Formula, Space group, System, experimental value, Functional, Electron effective mass m* [m₀]
zinc-blende gallium arsenide, -, at 4 GPa, "GaAs (zincblende, F-43m) at ambient pressure: electron mass 0.07 m_e", GGA-PBEsol, 0.05
half-Heusler ScNiSb, F-43m, at 10 GPa, -, LDA (VWN), 0.78